Calculated properties

ZnB2C8N8 (P-3m1), (0001) surface
functional: r2SCAN+rVV10
E_surf: 0.22 J m⁻²